Simulation summary

- tetragonal ordered In0.25Al0.75Sb (I-42m, No. 121): HSE06 calculated smallest direct gap 1.673 eV
- rock-salt SrO (Fm-3m), at 8 GPa: r2SCAN calculated smallest direct gap 3.791 eV [measured: SrO (NaCl type, Fm-3m) at ambient pressure: smallest direct gap = 5.79 eV (single crystal, 2 K, direct gap at X point)]
- rhombohedral ordered GeS0.5Te0.5 (R3m, No. 160): HSE06 calculated smallest direct gap 1.005 eV
- Ca2AgO6I (R3), +1.5% uniaxial strain along [1-100]: r2SCAN (remark: doubtful: this method may have relaxed the cell to another structure than the given one) calculated smallest direct gap 1.778 eV
- rhombohedral AlZnSbTe (R3m, No. 160), +2% uniaxial strain along [1-100]: WC calculated smallest direct gap 0.923 eV
- tetragonal Ga5NP4 (I-4, No. 82), on the lattice of Al5NP4: MGGAC calculated smallest direct gap 2.571 eV
- cubic BiKRbCs (F-43m, No. 216): HSE06 calculated smallest direct gap 0.905 eV
- monoclinic SnCdGeO5 (C2/c, No. 15): r2SCAN calculated smallest direct gap 2.385 eV